Relaxed structures from a DFT study of these cases:
- the reaction NiH* + Cl* + H2(g) → NiH2* + HCl(g) at the added Ni atom (originally bonded to 4 Cl) on NiCl2(10-14) with one added NiCl2 unit
- the reaction NiH2* → NiH2(g) at the added Ni atom (originally bonded to 4 Cl) on NiCl2(10-14) with one added NiCl2 unit
- the reaction Ni* + 2 Cl* → NiCl2(g) at the added Ni atom (originally bonded to 4 Cl) on NiCl2(10-14) with one added NiCl2 unit
- the reaction Ni* + 2 Cl* + 2 H2(g) → NiH2(g) + 2 HCl(g) at the added Ni atom (originally bonded to 4 Cl) on NiCl2(10-14) with one added NiCl2 unit
- the etch reaction NiCl2(s) + 2 H2(g) → NiH2(g) + 2 HCl(g) of bulk NiCl2 (R-3m)
- the added Ni atom (originally bonded to 4 Cl) carrying 1 H (the surface has 1 Cl fewer) on NiCl2(10-14) with one added NiCl2 unit
- the added Ni atom (originally bonded to 4 Cl) carrying 2 H (the surface has 2 Cl fewer) on NiCl2(10-14) with one added NiCl2 unit

They can include metastable forms and reference structures, such as a clean host or a free molecule. Learned potentials proposed many of the starting structures, and made any amorphous part.

A slab (Cl48H2Ni25, net moment 50 μB), relaxed in r2SCAN+rVV10 with the first 18 atoms held:
75
Lattice="12.4831 0 0 -4.6805 11.5724 0 0 0 30" pbc="T T F"
Cl 9.55 1.821 6
Cl 6.689 3.749 6
Cl 3.828 5.678 6
Cl 0.968 7.607 6
Cl -1.893 9.536 6
Cl 7.73 11.464 6
Cl 4.924 1.132 6.312
Cl 2.064 3.06 6.312
Cl -0.797 4.989 6.312
Cl 8.825 6.918 6.312
Cl 5.965 8.847 6.312
Cl 3.104 10.775 6.312
Ni 7.295 1.563 6.384
Ni 4.435 3.492 6.384
Ni 1.574 5.42 6.384
Ni -1.287 7.349 6.384
Ni 8.336 9.278 6.384
Ni 5.475 11.207 6.384
Ni 4.866 1.042 8.716
Cl 7.225 1.456 8.702
Ni 2.003 2.972 8.719
Cl 4.365 3.381 8.7
Ni -0.855 4.904 8.728
Cl 1.503 5.313 8.702
Ni 8.767 6.829 8.72
Cl -1.358 7.245 8.702
Ni 5.903 8.759 8.716
Cl 8.263 9.169 8.701
Cl 0.692 10.288 8.75
Ni 3.044 10.688 8.716
Cl 5.402 11.1 8.703
Cl 2.513 0.642 8.753
Cl -0.347 2.578 8.767
Cl 9.281 4.507 8.763
Cl 6.414 6.428 8.756
Cl 3.553 8.357 8.754
Ni 2.473 0.575 11.141
Cl 4.819 0.973 11.106
Cl 1.971 2.904 11.107
Cl -0.895 4.849 11.126
Ni 6.368 6.364 11.142
Cl 8.716 6.772 11.11
Ni 3.505 8.29 11.142
Cl 5.855 8.691 11.107
Ni 0.649 10.218 11.143
Cl 2.994 10.619 11.103
Cl 0.117 0.16 11.173
Cl 9.759 2.131 11.218
Ni -0.38 2.514 11.162
Cl 6.871 4.023 11.171
Ni 9.235 4.446 11.162
Cl 4.011 5.947 11.17
Cl 1.149 7.879 11.167
Cl -1.707 9.805 11.171
Ni 0.066 0.063 13.491
Ni 6.792 3.939 13.491
Ni 3.935 5.855 13.487
Ni 1.083 7.781 13.491
Cl 3.449 8.213 13.549
Ni -1.768 9.706 13.49
Cl 2.431 0.491 13.554
Ni 9.734 2.096 13.616
Cl -0.378 2.395 13.564
Cl 9.121 4.401 13.569
Cl 6.305 6.29 13.553
Cl 0.598 10.134 13.556
Cl 7.313 1.639 13.71
Cl 5.539 11.262 13.725
Cl 4.555 3.669 13.898
Cl 1.684 5.594 13.875
Cl -1.17 7.52 13.875
Cl 8.456 9.46 13.897
H 9.724 2.092 15.285
Ni 8.797 0.724 15.436
H 3.33 11.133 15.995

A slab (Cl48H2Ni25, net moment 50 μB), relaxed in r2SCAN+rVV10 with the first 18 atoms held:
75
Lattice="12.4831 0 0 -4.6805 11.5724 0 0 0 30" pbc="T T F"
Cl 9.55 1.821 6
Cl 6.689 3.749 6
Cl 3.828 5.678 6
Cl 0.968 7.607 6
Cl -1.893 9.536 6
Cl 7.73 11.464 6
Cl 4.924 1.132 6.312
Cl 2.064 3.06 6.312
Cl -0.797 4.989 6.312
Cl 8.825 6.918 6.312
Cl 5.965 8.847 6.312
Cl 3.104 10.775 6.312
Ni 7.295 1.563 6.384
Ni 4.435 3.492 6.384
Ni 1.574 5.42 6.384
Ni -1.287 7.349 6.384
Ni 8.336 9.278 6.384
Ni 5.475 11.207 6.384
Cl 2.522 0.646 8.748
Ni 4.87 1.05 8.715
Cl 7.228 1.463 8.703
Ni 2.005 2.973 8.718
Cl 4.365 3.389 8.7
Ni -0.863 4.892 8.724
Cl 1.496 5.311 8.701
Ni 8.76 6.82 8.724
Cl -1.366 7.231 8.702
Cl 3.555 8.366 8.748
Ni 5.906 8.759 8.718
Cl 8.264 9.165 8.701
Cl 0.699 10.293 8.745
Ni 3.049 10.695 8.715
Cl 5.406 11.104 8.7
Cl -0.346 2.569 8.765
Cl 9.265 4.484 8.774
Cl 6.412 6.429 8.765
Ni 2.483 0.578 11.136
Cl 4.828 0.981 11.103
Cl 1.974 2.906 11.106
Cl -0.906 4.829 11.115
Cl 8.718 6.756 11.115
Ni 3.506 8.305 11.136
Cl 5.856 8.706 11.106
Ni 0.653 10.226 11.131
Cl 3.001 10.63 11.103
Cl 0.137 0.159 11.158
Ni -0.37 2.503 11.165
Ni 9.213 4.408 11.157
Cl 3.997 5.973 11.158
Ni 6.36 6.381 11.165
Cl 1.148 7.889 11.152
Cl -1.698 9.808 11.152
Cl 9.773 2.088 11.25
Cl 6.853 4.057 11.25
Ni 0.084 0.024 13.472
Cl 2.442 0.476 13.55
Ni 3.892 5.873 13.472
Ni 1.071 7.789 13.47
Cl 3.427 8.229 13.55
Ni -1.763 9.699 13.469
Cl 0.599 10.145 13.545
Ni 9.805 1.941 13.644
Cl -0.355 2.393 13.577
Ni 6.704 4.031 13.644
Cl 9.269 4.489 13.589
Cl 6.252 6.354 13.577
Cl 7.367 1.668 13.665
Cl 4.441 3.685 13.836
Cl 5.652 11.286 13.836
Cl 1.645 5.604 13.854
Cl -1.171 7.519 13.867
Cl 8.48 9.413 13.854
Ni 8.306 3.062 15.253
H 9.651 2.196 15.392
H 6.999 3.985 15.392

A slab (Cl48H2Ni25, net moment 50 μB), relaxed in r2SCAN+rVV10 with the first 18 atoms held:
75
Lattice="12.4831 0 0 -4.6805 11.5724 0 0 0 30" pbc="T T F"
Cl 9.55 1.821 6
Cl 6.689 3.749 6
Cl 3.828 5.678 6
Cl 0.968 7.607 6
Cl -1.893 9.536 6
Cl 7.73 11.464 6
Cl 4.924 1.132 6.312
Cl 2.064 3.06 6.312
Cl -0.797 4.989 6.312
Cl 8.825 6.918 6.312
Cl 5.965 8.847 6.312
Cl 3.104 10.775 6.312
Ni 7.295 1.563 6.384
Ni 4.435 3.492 6.384
Ni 1.574 5.42 6.384
Ni -1.287 7.349 6.384
Ni 8.336 9.278 6.384
Ni 5.475 11.207 6.384
Cl 2.523 0.646 8.748
Ni 4.871 1.051 8.714
Cl 7.228 1.464 8.703
Ni 2.005 2.974 8.718
Cl 4.363 3.39 8.7
Ni -0.863 4.892 8.725
Cl 1.496 5.313 8.701
Ni 8.76 6.82 8.724
Cl -1.364 7.231 8.702
Cl 3.554 8.367 8.748
Ni 5.906 8.76 8.717
Cl 8.265 9.165 8.701
Cl 0.699 10.293 8.746
Ni 3.049 10.696 8.714
Cl 5.406 11.104 8.701
Cl -0.343 2.57 8.765
Cl 9.266 4.484 8.775
Cl 6.411 6.43 8.766
Ni 2.484 0.578 11.136
Cl 4.828 0.983 11.103
Cl 1.977 2.907 11.105
Cl -0.906 4.829 11.117
Cl 8.718 6.756 11.115
Ni 3.505 8.305 11.137
Cl 5.854 8.707 11.105
Ni 0.653 10.226 11.131
Cl 3.001 10.63 11.103
Cl 0.139 0.16 11.157
Ni -0.369 2.503 11.165
Ni 9.213 4.407 11.157
Cl 3.995 5.973 11.158
Ni 6.36 6.382 11.165
Cl 1.148 7.888 11.153
Cl -1.698 9.808 11.152
Cl 9.774 2.087 11.251
Cl 6.851 4.057 11.251
Ni 0.085 0.025 13.472
Cl 2.444 0.476 13.55
Ni 3.892 5.876 13.474
Ni 1.071 7.788 13.47
Cl 3.427 8.23 13.55
Ni -1.762 9.699 13.47
Cl 0.599 10.145 13.544
Ni 9.807 1.94 13.644
Cl -0.352 2.393 13.577
Ni 6.703 4.032 13.645
Cl 9.267 4.487 13.588
Cl 6.251 6.356 13.575
Cl 7.363 1.668 13.664
Cl 4.442 3.688 13.84
Cl 5.652 11.286 13.834
Cl 1.647 5.603 13.857
Cl -1.172 7.519 13.869
Cl 8.48 9.413 13.853
Ni 8.305 3.057 15.253
H 9.651 2.189 15.39
H 6.998 3.98 15.392

A slab (Cl48H2Ni25, net moment 48 μB), relaxed in r2SCAN+rVV10 with the first 18 atoms held:
75
Lattice="12.4831 0 0 -4.6805 11.5724 0 0 0 30" pbc="T T F"
Cl 9.55 1.821 6
Cl 6.689 3.749 6
Cl 3.828 5.678 6
Cl 0.968 7.607 6
Cl -1.893 9.536 6
Cl 7.73 11.464 6
Cl 4.924 1.132 6.312
Cl 2.064 3.06 6.312
Cl -0.797 4.989 6.312
Cl 8.825 6.918 6.312
Cl 5.965 8.847 6.312
Cl 3.104 10.775 6.312
Ni 7.295 1.563 6.384
Ni 4.435 3.492 6.384
Ni 1.574 5.42 6.384
Ni -1.287 7.349 6.384
Ni 8.336 9.278 6.384
Ni 5.475 11.207 6.384
Ni 4.868 1.042 8.719
Cl 7.229 1.45 8.708
Ni 2.006 2.97 8.719
Cl 4.367 3.379 8.702
Ni -0.86 4.901 8.72
Cl 1.501 5.31 8.7
Ni 8.76 6.829 8.72
Cl -1.366 7.241 8.702
Cl 3.551 8.358 8.721
Ni 5.905 8.76 8.71
Cl 8.255 9.171 8.707
Ni 3.048 10.691 8.711
Cl 5.402 11.098 8.706
Cl 2.517 0.642 8.76
Cl -0.347 2.574 8.765
Cl 9.273 4.5 8.764
Cl 6.408 6.432 8.758
Cl 0.703 10.286 8.756
Cl 4.835 0.961 11.112
Cl 1.975 2.909 11.109
Cl -0.902 4.85 11.111
Cl 3.996 5.932 11.14
Ni 6.354 6.348 11.148
Cl 8.698 6.772 11.112
Cl 1.133 7.864 11.125
Ni 3.476 8.248 11.075
Cl 5.827 8.685 11.126
Ni 0.636 10.203 11.143
Cl 3.006 10.596 11.137
Cl 0.109 0.182 11.199
Ni 2.475 0.579 11.153
Cl 9.752 2.101 11.221
Ni -0.379 2.521 11.156
Cl 6.878 4.016 11.177
Ni 9.233 4.445 11.157
Cl -1.718 9.808 11.165
Ni 0.163 0.141 13.54
Ni 6.807 3.911 13.499
Ni 3.933 5.689 13.466
Ni 0.972 7.704 13.452
Cl 3.399 8.166 13.524
Ni -1.804 9.688 13.486
Cl 2.489 0.499 13.566
Ni 9.727 2.158 13.568
Cl -0.38 2.495 13.562
Cl 9.164 4.443 13.571
Cl 6.256 6.253 13.564
Cl 0.579 10.08 13.56
Cl 7.487 1.754 13.945
Cl 4.574 3.551 13.896
Cl 1.684 5.562 13.886
Cl -1.258 7.489 13.874
Cl 8.43 9.501 13.92
Ni 4.206 10.087 14.156
Cl 10.407 0.046 14.348
H 2.993 10.747 15.099
H 3.407 10.276 15.603

A slab (Cl48H2Ni25, net moment 48 μB), relaxed in r2SCAN+rVV10 with the first 18 atoms held:
75
Lattice="12.4831 0 0 -4.6805 11.5724 0 0 0 30" pbc="T T F"
Cl 9.55 1.821 6
Cl 6.689 3.749 6
Cl 3.828 5.678 6
Cl 0.968 7.607 6
Cl -1.893 9.536 6
Cl 7.73 11.464 6
Cl 4.924 1.132 6.312
Cl 2.064 3.06 6.312
Cl -0.797 4.989 6.312
Cl 8.825 6.918 6.312
Cl 5.965 8.847 6.312
Cl 3.104 10.775 6.312
Ni 7.295 1.563 6.384
Ni 4.435 3.492 6.384
Ni 1.574 5.42 6.384
Ni -1.287 7.349 6.384
Ni 8.336 9.278 6.384
Ni 5.475 11.207 6.384
Ni 4.863 1.041 8.721
Cl 7.218 1.451 8.701
Cl -0.332 2.576 8.742
Ni 2.007 2.971 8.721
Cl 4.364 3.381 8.703
Cl 9.276 4.518 8.741
Ni -0.855 4.902 8.72
Cl 1.505 5.314 8.702
Ni 8.766 6.834 8.719
Cl -1.358 7.246 8.702
Ni 5.904 8.756 8.719
Cl 8.26 9.172 8.702
Ni 3.043 10.685 8.719
Cl 5.4 11.094 8.702
Cl 2.515 0.639 8.763
Cl 6.414 6.428 8.761
Cl 3.553 8.355 8.759
Cl 0.693 10.283 8.76
Cl 4.82 0.97 11.116
Cl 9.742 2.123 11.064
Ni -0.393 2.498 11.136
Cl 1.96 2.899 11.115
Ni 9.231 4.44 11.136
Cl -0.898 4.836 11.111
Cl 8.715 6.766 11.113
Ni 3.508 8.286 11.146
Cl 5.856 8.688 11.114
Ni 0.647 10.217 11.148
Cl 2.997 10.616 11.113
Cl 0.106 0.154 11.181
Ni 2.464 0.574 11.156
Cl 6.87 4.011 11.185
Cl 4.012 5.945 11.178
Ni 6.371 6.357 11.152
Cl 1.15 7.876 11.173
Cl -1.711 9.804 11.184
Ni 9.698 2.065 13.412
Ni 0.046 0.064 13.516
Ni 6.815 3.926 13.508
Ni 3.946 5.839 13.494
Ni 1.077 7.765 13.488
Ni -1.78 9.712 13.502
Cl 2.434 0.496 13.567
Cl -0.455 2.383 13.551
Cl 9.154 4.358 13.551
Cl 6.31 6.287 13.564
Cl 3.447 8.199 13.564
Cl 0.599 10.129 13.564
Cl 5.505 11.293 13.81
Cl 4.572 3.656 13.908
Cl 1.69 5.58 13.88
Cl -1.177 7.521 13.885
Cl 8.451 9.465 13.928
Cl 7.421 1.677 13.954
Ni 9.201 0.943 15.38
H 8.914 1.798 16.639
H 9.701 1.415 16.761

A slab (Cl48H2Ni25, net moment 48 μB), relaxed in r2SCAN+rVV10 with the first 18 atoms held:
75
Lattice="12.4831 0 0 -4.6805 11.5724 0 0 0 30" pbc="T T F"
Cl 9.55 1.821 6
Cl 6.689 3.749 6
Cl 3.828 5.678 6
Cl 0.968 7.607 6
Cl -1.893 9.536 6
Cl 7.73 11.464 6
Cl 4.924 1.132 6.312
Cl 2.064 3.06 6.312
Cl -0.797 4.989 6.312
Cl 8.825 6.918 6.312
Cl 5.965 8.847 6.312
Cl 3.104 10.775 6.312
Ni 7.295 1.563 6.384
Ni 4.435 3.492 6.384
Ni 1.574 5.42 6.384
Ni -1.287 7.349 6.384
Ni 8.336 9.278 6.384
Ni 5.475 11.207 6.384
Cl 2.51 0.647 8.748
Ni 4.866 1.03 8.722
Cl 7.222 1.443 8.706
Ni 2.011 2.977 8.711
Cl 4.368 3.38 8.7
Ni -0.844 4.921 8.711
Cl 1.51 5.321 8.7
Cl 6.419 6.427 8.747
Ni 8.767 6.838 8.711
Cl -1.355 7.252 8.7
Ni 5.892 8.755 8.722
Cl 8.259 9.174 8.699
Ni 3.033 10.671 8.737
Cl 5.392 11.093 8.706
Cl -0.345 2.592 8.757
Cl 9.293 4.51 8.757
Cl 3.542 8.351 8.772
Cl 0.691 10.274 8.772
Ni 2.466 0.598 11.136
Cl 4.814 0.981 11.109
Ni -0.379 2.522 11.141
Cl 1.966 2.919 11.094
Ni 9.243 4.452 11.141
Cl -0.88 4.866 11.124
Ni 6.39 6.366 11.135
Cl 8.729 6.774 11.093
Cl 5.866 8.688 11.108
Cl 2.979 10.591 11.147
Cl 0.102 0.189 11.168
Cl 9.749 2.115 11.161
Cl 6.901 4.021 11.168
Cl 4.05 5.935 11.172
Cl 1.129 7.849 11.219
Ni 3.507 8.268 11.195
Cl -1.737 9.839 11.172
Ni 0.629 10.21 11.195
Ni 0.471 6.866 13.17
Ni 0.019 0.123 13.489
Ni 9.678 2.012 13.479
Ni 6.869 3.922 13.489
Ni 4.05 5.802 13.485
Ni -1.862 9.786 13.487
Cl 2.385 0.562 13.553
Cl -0.448 2.464 13.553
Cl 9.216 4.365 13.554
Cl 6.39 6.278 13.551
Cl 3.592 8.155 13.59
Cl 0.493 10.245 13.59
Cl 1.84 5.261 13.765
Cl -1.534 7.535 13.759
Cl 7.444 1.732 13.88
Cl 4.655 3.627 13.927
Cl 8.379 9.533 13.925
Cl 5.575 11.408 13.88
Ni 1.595 8.538 14.507
H 1.556 7.696 15.838
H 0.835 8.184 15.84
